Calculated properties

compound & space group & system & functional & remark & result & expt. \\
\hline
BaHf2O5 & C2/m & - & GGA-PBEsol & - & heat of formation -3.47 eV/atom & - \\
Nb$_3$W$_2$Mo & P3m1 & under uniaxial strain of -0.8% in the [11-20] direction & revPBE & - & mean density of states in a window of roughly ±0.2 eV centred on E$_F$ 0.644 states/eV per atom & - \\
W$_2$Pt & Fm-3m & - & GGA-PBEsol & without LO-TO splitting & maximum zone-center phonon frequency (no LO-TO splitting) 136 cm⁻¹ & - \\
Ge$_2$ZrTiO$_6$ & R3m & - & GGA-PBE & - & calculated minimum vertical band gap 2.679 eV & - \\
W & Im-3m & - & GGA-PBEsol & - & mean density of states in a window of roughly ±0.2 eV centred on E$_F$ 0.452 states/eV per atom; average Fermi velocity 8.079 10⁵ m/s; Voigt–Reuss–Hill shear modulus 158.1 GPa; Hill-averaged Young's modulus 407.9 GPa; elastic constant C$_{11}$ 547.0 GPa; elastic constant C$_{12}$ 211.4 GPa & shear modulus 150 GPa (soft), Young's modulus 407 GPa (wire), C11 523 GPa (single crystal, 293 K), C12 198 GPa (bcc, single crystal, 298 K) \\
2H-metallic silver & - & biaxial ε$_∥$ = +1.5%, (0001) plane & r²SCAN & - & calculated E$_{gap}$ 0.00 eV & unstrained Ag (phase not stated): band gap 0 eV (a metal, no gap) \\
HfZr$_2$N$_3$ & Immm & biaxial ε$_∥$ = +2%, (100) plane & r²SCAN & - & cell volume per atom 12.2 Å^3/atom & - \\
LiTi$_3$O$_4$ & Cmmm & at a pressure of 15 GPa & LDA & - & mean density of states in a window of roughly ±0.2 eV centred on E$_F$ 0.396 states/eV per atom & - \\
rhombohedral yttrium oxide fluoride & R-3m & initial symmetry C2/m & r²SCAN & - & total-energy difference E − E_P4/nmm -16.89 meV per atom & - \\
W$_2$TiVO$_8$ & Immm & biaxial ε$_∥$ = -2.4%, (001) plane & GGA-PBE & not the ground state & mean density of states in a window of roughly ±0.4 eV centred on E$_F$ 0.389 states/eV per atom; spin polarisation in the vicinity of the Fermi level 17.29 %; maximum atom-resolved spin moment 1.197 Bohr magnetons; average in-plane stress (tensile positive) -16.25 GPa & - \\
Li$_4$CaN$_2$ & I4$_1$/amd & biaxial ε$_∥$ = -1.2%, (001) plane & PBE+D3(BJ) & - & cell volume per atom 12.4 Å^3/atom & - \\
orthorhombic yttrium orthochromite & - & FM & HSE & - & magnetic moment 0.60 μB per atom & - \\